First-principles data

Calculations on ordered Sc0.75Al0.25N (11-20) [R-3m] (7.8 Å slab) with SCAN yield an electron affinity of 2.94 eV.

Calculations on MoWMn2Co4P4 [Pm] with SevenNet-l3i5 (machine-learned potential) yield a compression modulus of 208 GPa.